Calculated properties

- CoWN₂ in P6₃/mmc, neutral N vacancy, N-rich: r²SCAN ΔEf 2.30 eV
- Ba₂PbTiO₆ in Fm-3m, neutral O vacancy, O-rich: r²SCAN ΔEf 2.10 eV
- Zr₁₀Ni₄Pt₆In₆Sb₃Te in P1, neutral In vacancy, In-rich: r²SCAN ΔEf 3.46 eV
- Y₆Ir₁₇ in P-6m2, neutral Ir vacancy, Ir-rich: r²SCAN ΔEf 0.45 eV
- HfAl4C4 in P-6m2, neutral Al vacancy, Al-rich: r²SCAN ΔEf 1.19 eV
- Ca₂SnGe₃O₉ in P-1, neutral Ge vacancy, Ge-rich: r²SCAN ΔEf 4.47 eV
- Sr₅La₂Pd₁₇ in Cmm2, neutral Pd vacancy, Pd-rich: r²SCAN ΔEf 0.16 eV
- Ca₆Cd₂As₂S₅ in R-3m, neutral S vacancy, S-rich: r2SCAN+rVV10 ΔEf 5.38 eV
- Ca₃MoO₆ in P2₁/c, neutral O vacancy, O-rich: r²SCAN ΔEf 4.83 eV
- Mg₂Ir₅ZnB₂ in P4/mbm, neutral Mg vacancy, Mg-rich: r²SCAN ΔEf 3.41 eV
- BaPt2In2 in I4/mmm, neutral In vacancy, In-rich: r²SCAN ΔEf 1.48 eV
- Co₃Pt₅ in Cmmm, neutral Pt vacancy, Pt-rich: r²SCAN ΔEf 1.66 eV
- TlCuMgCdS₄ in I-4, neutral Cd vacancy, Cd-rich: r2SCAN+rVV10 ΔEf 2.85 eV
- Y₃N₂F₃ in R-3m, neutral N vacancy, N-rich: r²SCAN ΔEf 4.32 eV
- Y2Bi4O8Te in I4/mmm, neutral Bi vacancy, Bi-rich: r2SCAN+rVV10 ΔEf 3.20 eV
- tetragonal LaVO₄, neutral vanadium vacancy, V-rich: r²SCAN ΔEf 13.47 eV
- MgAl8V3O16 in P1, neutral V vacancy, V-rich: r2SCAN+U ΔEf 0.63 eV
- Ta2VN5 in Cmcm, neutral N vacancy, N-rich: r²SCAN ΔEf -0.47 eV
- Er₂RhSi₃ in Fddd, neutral Er vacancy, Er-rich: r2SCAN+rVV10 ΔEf 4.96 eV
- La₇Sc₈ThO₂₄ in P-1, neutral O vacancy, O-rich: r²SCAN ΔEf 6.66 eV
- NaCa₁₂BiSn₄Te₁₈ in P4/mmm, neutral Ca vacancy, Ca-rich: r²SCAN ΔEf 4.31 eV
- Ra₃Ge₂Si₂Se in I4cm, neutral Se vacancy, Se-rich: r2SCAN+rVV10 ΔEf 4.65 eV
- Cs2Ag3Cu3Ge8Si6S24 in R3, neutral Ge vacancy, Ge-rich: r2SCAN+rVV10 ΔEf 2.22 eV
- CaGaN in P4/nmm, neutral Ga vacancy, Ga-rich: r²SCAN ΔEf 2.68 eV
- InGeTe in R-3m, neutral In vacancy, In-rich: r2SCAN+rVV10 ΔEf 2.23 eV
- Hf₄BN₃ in Pm-3m, neutral N vacancy, N-rich: r²SCAN ΔEf 3.89 eV
- MnTh₂N₃ in Immm, neutral N vacancy, N-rich: r²SCAN ΔEf 3.17 eV
- Na3Mg2NbO6 in C2/m, neutral Nb vacancy, Nb-rich: r²SCAN ΔEf 16.64 eV
- AgCuHgSnS₄ in I-4, neutral Ag vacancy, Ag-rich: r²SCAN ΔEf 0.71 eV
- gamma-Sr₃WO₆, neutral O vacancy, O-rich: r²SCAN ΔEf 5.57 eV
- Cs3WAsSe3 in Pnma, neutral Se vacancy, Se-rich: r²SCAN ΔEf 3.39 eV
- alpha-Ta5Si3 in I4/mcm, neutral Si vacancy, Si-rich: r²SCAN ΔEf 2.31 eV